{"formula": "layered hexagonal (held flat) AlN with La on 4.17% of the cation sites", "case": "stress-free, one quasi-random Al46La2N48 cell", "xc": "r²SCAN+rVV10", "remark": "not checked against measurements", "cell length a [Å]": 3.326, "cell length c [Å]": 4.245}